First-principles data

BaPtUO$_{6}$ in #163; DFT-r2SCAN; E(VB) − E(VB−1) 0.00 eV
SrCaMgSbAs in #36; r2SCAN+rVV10; E(VB) − E(VB−1) 0.04 eV
KCaP$_{3}$O$_{9}$ in #62; DFT-r2SCAN; E(VB) − E(VB−1) 0.00 eV
Rb$_{2}$BaCdAs$_{2}$ in #26; r2SCAN+rVV10; E(VB) − E(VB−1) 0.04 eV
pyrochlore Y$_{2}$Ge$_{2}$O$_{7}$; DFT-r2SCAN; E(VB) − E(VB−1) 0.00 eV
Mg$_{2}$GaVN$_{4}$ in #31; DFT-r2SCAN; E(VB) − E(VB−1) 0.00 eV
Tl$_{3}$YI$_{6}$ in #5; r2SCAN+rVV10; E(VB) − E(VB−1) 0.33 eV
Ag4I2BrCl in I-42m; r2SCAN+rVV10; E(VB) − E(VB−1) 0.13 eV
CaHf2TeO8 in Cmmm; DFT-r2SCAN; E(VB) − E(VB−1) 0.35 eV
CsCuF$_{4}$ in #140; DFT-r2SCAN; E(VB) − E(VB−1) 0.00 eV
Tm3B5O12 in Pmna; DFT-r2SCAN; E(VB) − E(VB−1) 0.00 eV
Cs$_{2}$CaF$_{4}$ in #139; DFT-r2SCAN; E(VB) − E(VB−1) 0.00 eV